DFT results

According to HSE06, as a correction to r2SCAN+U+rVV10, the (0001) surface of NiMo2O7 (P-3) has an ionisation energy calculated with HSE06 of 9.95 eV and a HSE06 electron affinity of the most stable surface of 6.57 eV.